First-principles data

At the r2SCAN+D3(BJ)-ATM level, a neutral Sn-on-Nb antisite (site 1 of 2) in Nb4ZnSnC2 (P-6m2) (32-atom cell, from the pure elements) shows a defect formation energy of 4.61 eV.

According to DFT-HSE06, a V_Mo× center in MoCuAl2 (#65) (32-atom cell, from the pure elements) (remark: doubtful: it includes the strain energy of another functional's geometry) has a defect formation energy of 1.33 eV.